{"formula": "TiTaAl6", "sg": "No. 65", "case": "vanadium-for-Ta substitution, 1 in 4", "xc": "r2SCAN meta-GGA", "a-axis lattice constant [Å]": 5.392, "unit-cell edge length b [Å]": 8.518, "c-axis length [Å]": 5.392, "mean distance between the dopant and its 12 nearest neighbours [Å]": 2.777, "relative change in volume per atom [%]": -0.991}
{"formula": "cubic Ag2O", "sg": "Pn-3m", "xc": "HSEsol", "calculated minimum direct band gap [eV]": 1.194, "lab value": "band gap = 1.2 eV (300 K)"}
{"formula": "Mo", "sg": "Im-3m", "xc": "PET-OMat-S (machine-learned potential)", "compression modulus [GPa]": 246, "lab value": "bulk modulus = 263 GPa (bcc, polycrystal)"}
{"formula": "Mo2N", "sg": "No. 194", "case": "C(i)^{×} defect, 24-atom cell", "xc": "DFT (PBE)", "N(E) within ~0.4 eV of EF [states/eV per atom]": 0.527}